First-principles data

CuRbH₂ [Fd3̄m] | HSE06 | calculated E_gap: 3.61 eV
Sr2Ag3GaSn4 [P-4m2] | r2SCAN | calculated E_gap: 0.00 eV
PdRb₂H₄ [I4/mmm], (100)-oriented surface, 6.0 Å thick film | PBEsol | calculated E_gap: 2.95 eV
InCuHfSeS2 [P21/m] | PBEsol | calculated E_gap: 0.24 eV
CaZn3Ga [I4mm], (100) surface, 8.3 Å film | HSE06 | calculated E_gap: 0.00 eV
Ir₄FeRu [Pmmm], (110)-oriented surface, 6.5 Å thick film | HSE06 | calculated E_gap: 0.00 eV
Ba2InGaO5 [Ima2] | B3LYP | calculated E_gap: 3.35 eV
RbCsH₂Br₂Cl₂ [C2] | r2SCAN50 | calculated E_gap: 8.08 eV
Mo₄W₃Nb₄ [C2/m], (110)-oriented surface, 8.9 Å thick film | HISS | calculated E_gap: 0.00 eV
Ga₃ZnY₂ [P3m1] | HSE06 | calculated E_gap: 0.00 eV
AlV₂Ti₃ [Cmmm] | HSE06 (remark: doubtful: it relaxed to a cell whose proportions differ from the given one's by over 8%) | calculated E_gap: 0.00 eV
GaSeF [Pnnm], two-dimensional crystal, layer count 2 | MS-B86bl | calculated E_gap: 3.27 eV
Pt₄CoFe₅ [Pmmm], (110)-oriented surface, 4.3 Å thick film | HSE06 | calculated E_gap: 0.00 eV
Al₄CoSc₂Ge₂ [I4/mmm], (100)-oriented surface, 4.0 Å thick film | HSE06 | calculated E_gap: 0.00 eV
NbTaSc₂Ge₂ [P4̄m2], (001)-oriented surface, 22.1 Å thick film | HSE06 | calculated E_gap: 0.00 eV
NiNb2S4Se2 [C2/m], sheet, 2 layers | r2SCAN | calculated E_gap: 0.00 eV